the Ni7GaAs2(100) surface in I4/mmm (5.4 Å thick film) was studied in DFT-LDA (remark: doubtful: it includes the strain energy of another functional's geometry), where its specific surface energy equals 2.0 J/m².
the ScNbN2(11-20) surface in P63/mmc (6.1 Å thick film) was studied in r2SCAN+SOC (remark: doubtful: it includes the strain energy of another functional's geometry), where its specific surface energy equals 3.0 J/m².
the MnRu3(100) surface in Pmmn (8.3 Å thick film) was studied in PET-OMat-S (machine-learned potential), where its specific surface energy equals 2.3 J/m².
the HfTi2C2N(110) surface in I4mm (4.4 Å thick film) was studied in HSE03+SOC (remark: doubtful: it includes the strain energy of another functional's geometry), where its specific surface energy equals 1.7 J/m².
the Li2ZnSi(0001) surface in P63/mmc (8.1 Å thick film) was studied in MS-PBEl (remark: doubtful: it includes the strain energy of another functional's geometry), where its specific surface energy equals 0.4 J/m².
The (100) surface of In2AsSb in P4/nmm (8.5 Å film) was studied in DFT (PBEsol), where its specific surface energy equals 0.4 J/m².
Within r2SCAN meta-GGA, the Co2CuAl2(110) surface in I4/mmm (4.0 Å thick film) (remark: doubtful: it includes the strain energy of another functional's geometry) is found to have a specific surface energy of 1.7 J/m².
The (11-20) surface of TiZnGa in P-6m2 (4.2 Å film) was studied in DFT (PBEsol), where its specific surface energy equals 1.5 J/m².